DFT results

Calculations on a surface Zn atom (bonded to 4 O; 1.3 Å below the adsorbate-free surface's top heavy atom) beside the adsorbed product of the step O-H* + Sn(OMe)4 → O-Sn(OMe)3* + MeOH on hydroxylated w-ZnO(0001) with a bridging OH coverage of 5.6 nm⁻² (coverage 0.92 per nm²) with r2SCAN+rVV10 (remark: the slab has an unscreened polarization field; the product may have lower forms) yield a shortest Zn-O bond distance of 1.95 angstrom and a largest bond length d(Zn–O) of 2.13 angstrom.